Computed values

We ran HSE06 on interstitial hydrogen close to the interface of nitridated SiO2 on the polar faces of 4H-SiC (4.9 Å into the 4H-SiC from interface 1, the Si face, (0001), of 4H-SiC against nitrided SiO2, bonded to 1 C + 1 Si at charge +1, bonded to 2 Si at charge -1) (remark: one site in one model; a metastable level; its depth differs with its charge; this method missed its lab check) and found that its transition level above valence band of 4H-SiC (0/-1) is 1.17 eV, its transition level below conduction band of 4H-SiC (0/-1) is 1.96 eV, its transition level above valence band of amorphous SiO2 (0/-1) is 3.68 eV and its transition level below conduction band of amorphous SiO2 (0/-1) is 3.80 eV.
We ran r2SCAN on a Si dangling bond (backed by three C) with N in place of the Si near the interface of Al2O3 on 4H-SiC(0001) (0.9 Å into the 4H-SiC from interface 1, the Si face, (0001), of 4H-SiC against Al2O3) (remark: one site in one model; the same calculation in HSE06 missed its lab check) and found that its transition level above valence band of 4H-SiC (+1/0) is 0.46 eV and its transition level above valence band of 4H-SiC (0/-2) is 2.57 eV.